DFT results

Task: estimate the r2SCAN+rVV10 result for CdGeMg2O4 (Pmm2).
Answer: onset energy of strong light absorption (abs. coeff. 10/μm) 1.791 eV, reflectivity at 589 nm 23.28 %, n(589 nm) 2.619, extinction coefficient at 589 nm 0.746, n(193 nm) 2.032 and extinction coefficient at 193 nm 0.883

Q: What does GGA-PBEsol give for ordered Ba0.5Sr0.5O2 (C2/m) (at 12 GPa)?
A: The onset energy of strong light absorption (abs. coeff. 10/μm) is 6.219 eV, the reflectivity at 589 nm is 11.54 %, the n(589 nm) is 2.029, the extinction coefficient at 589 nm is 0.000, the n(193 nm) is 2.734 and the extinction coefficient at 193 nm is 0.271.